BaGaGe in P-6m2
functional: OFR2
remark: doubtful: it includes the strain energy of another functional's geometry
ΔE_mix vs. P6/mmm BaGa2 and P6/mmm BaGe2: -82.09 meV atom⁻¹

Pd2CuIn4 in R-3m, neutral In vacancy (6-fold site), 28-atom cell, from the pure elements
functional: r2SCAN+SOC
remark: doubtful: it includes the strain energy of another functional's geometry
defect formation enthalpy ΔHf: 2.1 eV

LaAuS2 in Pmma, orthorhombic, neutral Au antisite on the La site (AuLa), 32-atom cell, chemical potentials of the pure elements
functional: HSE06
remark: doubtful: it includes the strain energy of another functional's geometry
defect formation enthalpy ΔHf: 8.3 eV

Ti2WAl in Fm-3m
functional: HSE06
remark: doubtful: it includes the strain energy of another functional's geometry
E_f: -0.3 eV per atom

Ti2CrZn in P4/mmm, tetragonal, Ta-on-Ti substitution (TaTi), sublattice concentration 1/16
functional: OFR2
remark: doubtful: it includes the strain energy of another functional's geometry
energy of substitution: 0.2 eV

NaLiBe2As2 in P-3m1, trigonal, neutral As antisite on the Be site (AsBe), 54-atom supercell
functional: rMS-RPBEl
calculated largest energy gap near the Fermi level: 1.037 eV
calculated E_gap (HOMO-LUMO): 0.000 eV

MgZrGa2 in P4/mmm, tetragonal, Zn-on-Ga substitution (ZnGa), sublattice concentration 1/16
functional: PET-OMAD-S (machine-learned potential)
energy of substitution: 0.2 eV

ZnMn2Te4 in I41/amd, tetragonal
functional: PBEsol
density of electronic states g(E) within roughly 0.4 eV on either side of the Fermi level: 0.666 states/eV per atom
spin polarisation in the vicinity of the Fermi level: -2.19 %
largest on-site spin moment: 3.672 μB

TiTaMo3 in Fmm2, (110) surface, 10.4 Å film
functional: r2SCAN+SOC
remark: doubtful: it includes the strain energy of another functional's geometry
γ_surf: 2.9 J/m^2

Cr2As in P4/nmm, (001) surface, 18.7 Å film
functional: LDA
remark: doubtful
calculated energy band gap: 0.0 eV

Pt5Se9Te in Cm, monoclinic, free-standing 2D crystal, 1-layer-thick film
functional: PET-OMat-S (machine-learned potential)
remark: doubtful: it includes the strain energy of another functional's geometry
E_f: -0.4 eV per atom

SnPtS3Se in Cm, monoclinic, free-standing 2D crystal, 2 monolayers
functional: r2SCAN+D3(BJ)
remark: doubtful
ionization energy: 6.5 eV

Cs4SrSn3Se9 in R3, rhombohedral, neutral O in an interstitial position (O_i), 34-atom cell, chemical potentials of the pure elements
functional: WC
remark: doubtful: it includes the strain energy of another functional's geometry
defect formation enthalpy ΔHf: -0.7 eV

HfRu2Ge in Fm-3m
functional: SevenNet-0 (machine-learned potential)
E_f: -0.6 eV per atom

Ba2BiNbO6 in I4/m, tetragonal, neutral Nb vacancy (VNb), 40-atom supercell
functional: r2SCAN
mean outward NN displacement Δr around the defect: 0.286 Å
maximum host-atom displacement Δr_max: 0.677 Å

HfCoSi in P4/nmm, tetragonal
functional: BEEF-vdW
remark: doubtful: it includes the strain energy of another functional's geometry
E_f: -0.8 eV per atom